GGA-PBEsol predicts that HgGa2S4 [Ama2] has a formation energy of -0.53 eV per atom.

Experiment gives VC (Fm-3m) a formation enthalpy of -100.9 kJ/mol, or -0.5229 eV/atom (NaCl type). GGA-PBEsol predicts that rock salt vanadium carbide [Fm-3m, No. 225] has a formation energy of -0.54 eV per atom.

GGA-PBE gives IrRuTi2O8 [Cmm2, No. 35] a formation energy of -1.93 eV per atom.

GGA-PBEsol gives Ta3Si5 [Pmmm, No. 47] a formation energy of -0.29 eV per atom.

LAK predicts that CoNi2Si6 [Immm] (remark: doubtful: it includes the strain energy of another functional's geometry) has a formation energy of -0.23 eV per atom.

When ZrS2 (hexagonal, P-3m1) is measured, the formation enthalpy is -577.4 kJ/mol, or -1.995 eV/atom (298 K). GGA-PBEsol gives zirconium disulfide [Fd-3m, No. 227] a formation energy of -1.57 eV per atom.

GGA-PBEsol gives TaSiCSn [P3m1] a formation energy of 0.59 eV per atom.

PET-OMat-S+D3(BJ) (machine-learned potential) gives PbHgSe2 [P3m1] a formation energy of -0.15 eV per atom.